Simulation summary

Np$_{2}$Pt$_{2}$In in P4/mbm, #127
functional: PBEsol+SOC
remark: not the ground state
total magnetic moment per atom: 1.24 μ_B/atom

C$_{14}$H$_{20}$MnN$_{2}$S$_{10}$ in P$\bar{1}$, #2
functional: r2SCAN+D3(BJ)
ρ: 1.637 g/cm³
average nearest-neighbor distance: 1.312 angstrom
lattice constant a: 6.487 angstrom
unit-cell edge length b: 9.405 angstrom
cell length c: 10.85 angstrom
S-site bond distance averaged over the first neighbor shell: 1.512 angstrom

Ga2BPAs2 in Imm2, +3% biaxial strain in the (001) plane, other dimensions held
functional: TASK
electron band mass: 0.28 m₀

Rb$_{2}$PdH$_{6}$ in Fm$\bar{3}$m, #225, (001) in-plane biaxial strain of +1%
functional: MGGAC
calculated energy band gap: 4.27 eV

Sb4Ta2O11 in P-1
functional: r2SCAN
calculated energy band gap: 3.06 eV

Hf$_{3}$Ti$_{3}$CoSeS in P$\bar{6}$, #174
functional: MACE-MPA-0 (machine-learned potential)
E$_{f}$: -0.70 eV per atom

BaGa$_{2}$B$_{2}$O$_{7}$ in Cmcm, #63
functional: mBJ
calculated energy band gap: 6.51 eV

PtCoGeSi in Pm
functional: PBEsol
V/N: 13.7 Å³/atom

Ti4MoGa in P4/mcc
functional: HSE06
calculated energy band gap: 0.00 eV

Sc$_{5}$PdGe$_{4}$ in P4/mmm, #123
functional: HISS
calculated energy band gap: 0.00 eV

C$_{20}$H$_{10}$N$_{4}$O$_{2}$ in P$\bar{1}$, #2, at 2 GPa
functional: r2SCAN+D3(BJ)
calculated direct band gap: 1.255 eV

ordered Sn$_{0.5}$Si$_{0.5}$Pb$_{3}$ in Amm2, #38
functional: r2SCAN
mean density of states in a window of roughly ±0.2 eV centred on E$_{F}$: 0.472 states/eV per atom

Al$_{4}$CO$_{4}$ in Cmc2$_{1}$, #36
functional: TPSS
remark: doubtful
hole effective mass (harmonic mean over directions): 5.344 m₀

ordered Sn$_{0.75}$Ge$_{0.25}$O$_{2}$ in Immm, #71, (001) in-plane biaxial strain of -0.8%
functional: GLLB-SC
calculated direct band gap: 3.365 eV

K2NiF4-type Ca$_{2}$GeO$_{4}$ in I4/mmm, #139, (100) in-plane biaxial strain of +1.5%
functional: HSE06
calculated direct band gap: 5.373 eV
median energy of optical transitions: 11.44 eV
strain energy: 4.845 meV/atom
mean in-plane stress (negative in compression): 4.611 GPa

Ti$_{4}$CdSiC$_{2}$ in P$\bar{6}$m2, #187
functional: PBEsol
C$_{33}$: 272.6 GPa
C$_{44}$: 77.95 GPa
Poisson's ratio (Voigt–Reuss–Hill average): 0.239
longitudinal sound speed in the polycrystalline material: 7.073 km s⁻¹
polycrystalline transverse sound velocity: 4.141 km s⁻¹
θ$_{D}$ from elastic constants: 573.3 K